Simulation summary

compound & symmetry & case & method & result & experiment \\
\hline
LiCu2TaTe4 & P-42m & - & r2SCAN+rVV10 & total magnetic moment per atom 0.00 Bohr magnetons per atom & - \\
BrF₂Gd & R3̄m & - & r2SCAN+rVV10 & ΔEf -3.70 eV/atom & - \\
C14 Fe₂Hf & - & double counting: fixed, kelvin: 600 & PBEsol+DMFT at 600 K with a fixed double counting, paramagnetic & DMFT gap in the paramagnetic phase 0.0 eV; mass renormalisation factor within DMFT 2.1; electronic specific heat coefficient γ per formula unit from dynamical mean-field theory 34.7 mJ/(mol K²); largest long-time local moment (z component, paramagnetic DMFT) 0.9 Bohr magnetons; highest DMFT-calculated instantaneous local moment along the quantization axis 2.03 Bohr magnetons & - \\
Cs2TlBiF6 & Fm-3m & - & DFT-PBE & computed energy band gap 3.14 eV & - \\
La2CoO4 & Ibam & - & r2SCAN+U & ΔEf -2.83 eV/atom & - \\
B₂CPrRh₂ & I4/mmm & - & r2SCAN+rVV10 & theoretical density 8.29 g/cm3; energy relative to the most stable decomposition products -23 meV per atom; DOS at EF 0.31 per eV per atom & - \\
As₂O₃ & Fdd2 & - & r2SCAN+rVV10 & shear elastic modulus 8 GPa; modulus of elasticity 21 GPa & As2O3 (amorphous): shear modulus 4.5 GPa, Young's modulus 11.9 GPa \\
Co₃Ta & P6₃/mmc & - & DFT-r2SCAN & ΔEf -0.08 eV/atom & - \\
Mn5Be4Ga3 & P4/mmm & - & r2SCAN+rVV10 & total magnetic moment per atom 0.24 Bohr magnetons per atom & - \\
B₆O₂₃Si₇ & Ima2 & element: O & r2SCAN, initial state alone & average O 1s binding energy in the initial-state approximation 526.03 eV; initial-state ΔEB of O 1s (max − min over sites) 0.25 eV & - \\
Ir₂KSb₂ & I4/mmm & nonmagnetic calculation & DFT-r2SCAN & bulk modulus 47 GPa & - \\
Ga₂Te₅ & I4/m & - & r2SCAN+D4 & average volume per atom 31.8 Å^3/atom & - \\
Li3Zn2VN4 & C2 & - & DFT-PBEsol & ΔEf -0.57 eV/atom & - \\
ordered Cs₀.₅K₀.₅PbF₃ & Fm3̄m & - & DFT-PBE & total magnetic moment per atom 0.00 Bohr magnetons per atom & - \\
Co₃P₂Re & Pmn2₁ & - & DFT-r2SCAN & theoretical density 10.45 g/cm3; cohesive energy 5.09 eV/atom; DOS at EF 0.203 per eV per atom & - \\
MnCoGe & Pnma & - & DFT-r2SCAN & bulk modulus 152 GPa & - \\
NaS₂Tl & P6₃/mmc & - & DFT-r2SCAN & theoretical density 5.32 g/cm3; cohesive energy 2.91 eV/atom & - \\
NaCO3 & P21/c & - & DFT-r2SCAN & computed Eg (direct) 1.35 eV & - \\
Cl₄MgNa₂ & Pbam & - & r2SCAN+rVV10 & average volume per atom 21.7 Å^3/atom & - \\
AuIrLi₂Zn₂ & P3̄m1 & - & DFT-r2SCAN & ΔEf -0.39 eV/atom & - \\
Li2CrF6 & P42/mnm & - & r2SCAN+U & current spin polarization along the optimal direction 0.0 %; maximal altermagnetic spin-splitting energy 0.00 eV; average AM spin splitting 0.000 eV; altermagnetic (AM) stabilisation energy ΔE = min(E_non-AM) − min(EAM) -0.7 meV per magnetic atom & - \\
pyrophanite (MnO₃Ti) & - & - & r2SCAN+U+rVV10 & ΔEf -2.85 eV/atom & formation enthalpy -1355.6 kJ/mol (298 K) \\
Au₂Ba₃O₆ & C2/m & - & r2SCAN+rVV10 & K 80 GPa; shear elastic modulus 29 GPa; modulus of elasticity 78 GPa & - \\
Ca(NH2)2 & I41/amd & - & a fit to the RPA's screening (on r2SCAN's bands) & screening parameter μ 1.32 Å⁻¹ & - \\